First-principles data

| crystal | space group | case | theory | result |
|---|---|---|---|---|
| epsilon-TiH2 | I4/mmm | biaxially strained by +0.8% in the (001) plane | PET-OMAD-S (machine-learned potential) | energy relative to the unstrained cell 0.173 meV/atom; mean in-plane stress, positive in tension 0.645 GPa |
| wurtzite AlN | - | applied [1-100]–[0001] shear of +1.12% | WC | energy relative to the unstrained cell 0.457 meV/atom; shear stress 1.240 GPa |